Compound; Theory; Remark; Result
amorphous Si84Y16 oxide; r2SCAN with HSE06's shift; a learned potential made the glass; "calculated Tauc gap energy ET 6.70 eV; n (λ = 633 nm) 1.557"
Ge0.2Si0.5Se0.3 glass; r2SCAN with HSE06's shift; a learned potential made the glass; n (λ = 1550 nm) 3.327
Ge7Se55Te38 glass; r2SCAN+rVV10; a learned potential made the glass; "mass density (ρ) 4.918 g/cm3; tensile modulus 15.9 GPa; average coordination number 2.20; bond length averaged over all bonds 2.542 Å; energy of formation ΔEf 0.0370 eV atom⁻¹"
As26Ga14Se60 glass; r2SCAN with HSE06's shift; a learned potential made the glass; n (λ = 1550 nm) 2.823
amorphous Al38Hf35Zr27 oxide; r2SCAN; a learned potential made the glass; static dielectric constant 17.2
Zr0.7Sr0.3O1.7 glass; r2SCAN with HSE06's shift; a learned potential made the glass; "calculated Tauc gap energy ET 5.24 eV; n (λ = 633 nm) 2.040"
amorphous Si71Ge29 oxide; r2SCAN with HSE06's shift; a learned potential made the glass; "calculated Tauc gap energy ET 6.08 eV; n (λ = 633 nm) 1.496"
Sn0.42In0.31Si0.27O1.845 glass; r2SCAN; a learned potential made the glass; static dielectric constant 12.7
Ti0.54Sr0.46O1.54 glass; r2SCAN; a learned potential made the glass; static dielectric constant 16.8
Co82P18 glass; r2SCAN; a learned potential made the glass; "mass density (ρ) 8.227 g/cm3; average coordination number 12.2; bond length averaged over all bonds 2.485 Å; energy of formation ΔEf -0.0790 eV atom⁻¹"
Zn0.53Sn0.39Zr0.08O1.47 glass; r2SCAN; a learned potential made the glass; static dielectric constant 14.8
Ge32S10Se58 glass; r2SCAN with HSE06's shift; "a learned potential made the glass; this method failed a lab check: Tauc gap, between like materials"; calculated Tauc gap energy ET 1.76 eV
amorphous Si67P23Al10 oxide; r2SCAN; a learned potential made the glass; static dielectric constant 4.19
amorphous Hf74Ta14Si12 oxide; r2SCAN; a learned potential made the glass; static dielectric constant 16.9
Pb0.5Ta0.5O1.75 glass; r2SCAN+rVV10; a learned potential made the glass; "mass density (ρ) 7.982 g/cm3; tensile modulus 43.9 GPa; average coordination number of the cations 5.49; bond length averaged over all bonds 2.223 Å; energy of formation ΔEf -2.42 eV atom⁻¹"
Zn0.59Al0.23Zr0.18O1.295 glass; r2SCAN+rVV10; a learned potential made the glass; "mass density (ρ) 4.896 g/cm3; tensile modulus 105 GPa; average coordination number of the cations 4.62; bond length averaged over all bonds 1.978 Å; energy of formation ΔEf -2.44 eV atom⁻¹"
Hf0.43Ta0.3Lu0.27O2.015 glass; r2SCAN+rVV10; a learned potential made the glass; "mass density (ρ) 8.991 g/cm3; tensile modulus 128 GPa; average coordination number of the cations 6.21; bond length averaged over all bonds 2.112 Å; energy of formation ΔEf -3.53 eV atom⁻¹"
B7Co21Fe53Zr19 glass; r2SCAN; a learned potential made the glass; "mass density (ρ) 7.530 g/cm3; average coordination number 12.3; bond length averaged over all bonds 2.657 Å; energy of formation ΔEf -0.00419 eV atom⁻¹"
Ge18Sb29Te53 glass; r2SCAN with HSE06's shift; "a learned potential made the glass; this method failed a lab check: Tauc gap, between like materials"; calculated Tauc gap energy ET 0.510 eV
B35Fe57W8 glass; r2SCAN; a learned potential made the glass; "mass density (ρ) 8.539 g/cm3; average coordination number 11.9; bond length averaged over all bonds 2.413 Å; energy of formation ΔEf 0.000550 eV atom⁻¹"
Si0.56Mg0.2Y0.16Ti0.08OxNy glass (N/(N+O) = 0.17); HSE06; a learned potential made the glass; calculated bandgap energy with band tails included 3.99 eV
As33Ga16Sb21Se30 glass; r2SCAN with HSE06's shift; a learned potential made the glass; n (λ = 1550 nm) 4.083
Ge28Se26Si17Te29 glass; r2SCAN with HSE06's shift; a learned potential made the glass; n (λ = 1550 nm) 3.399
La0.55Si0.24Zr0.21OxNy glass (N/(N+O) = 0.44); r2SCAN+rVV10; a learned potential made the glass; "mass density (ρ) 5.605 g/cm3; tensile modulus 97.8 GPa; average coordination number of the cations 5.79; bond length averaged over all bonds 2.318 Å; energy of formation ΔEf -2.65 eV atom⁻¹"